{"compound": "zinc-blende ZnS", "system": "point defect W_Zn, on 1 of 16 sublattice sites", "method": "r²SCAN", "substitutional energy [eV]": 4.8}
{"compound": "Ca2Ga2O5", "space_group": "Ima2", "system": "point defect P_Ga (6-fold site), on 1 of 8 sublattice sites", "method": "PET-OMat-S (machine-learned potential)", "substitutional energy [eV]": 2.2}
{"compound": "Hf4RhZn", "space_group": "P4/mmm", "system": "point defect Nb_Hf (13-fold site), on 1 of 16 sublattice sites", "method": "HSE06", "substitutional energy [eV]": 0.6}
{"compound": "Hf3AlN", "space_group": "Cmcm", "system": "Mg substituting for Hf (15-fold site), 1 in 18", "method": "PET-OMat-S (machine-learned potential)", "substitutional energy [eV]": 1.5}
{"compound": "InB4P5", "space_group": "Imm2", "system": "point defect Cd_In, on 1 of 5 sublattice sites", "method": "PBEsol", "remark": "doubtful: it relaxed to a cell whose proportions differ from the given one's by over 8%", "substitutional energy [eV]": -0.6}
{"compound": "SrLaCu2As2", "space_group": "P-3m1", "system": "point defect Ba_Sr, on 1 of 4 sublattice sites", "method": "r2SCAN+SOC", "remark": "doubtful: it includes the strain energy of another functional's geometry", "substitutional energy [eV]": 0.2}
{"compound": "tetragonal AISe", "system": "point defect Bi_Ag, on 1 of 8 sublattice sites", "method": "PBEsol", "substitutional energy [eV]": 1.8}
{"compound": "Ta6VRu", "space_group": "I4/mmm", "system": "point defect Ag_Ru, on 1 of 4 sublattice sites", "method": "PET-OMat-S (machine-learned potential)", "substitutional energy [eV]": 2.6}
{"compound": "MgCu2O3", "space_group": "Pmmn", "system": "C substituting for O (4-fold site), 1 in 24", "method": "r²SCAN", "substitutional energy [eV]": 6.2}
{"compound": "Ag2HgSnSSe3", "space_group": "Cm", "system": "point defect Au_Hg, on 1 of 4 sublattice sites", "method": "PBEsol", "substitutional energy [eV]": 0.9}
{"compound": "antifluorite dimagnesium germanide", "system": "point defect Sb_Mg, on 1 of 32 sublattice sites", "method": "LDA", "substitutional energy [eV]": 2.1}
{"compound": "rhombohedral barium bismuth oxide", "system": "point defect Ta_Ba, on 1 of 8 sublattice sites", "method": "PET-OMat-S (machine-learned potential)", "substitutional energy [eV]": -1.8}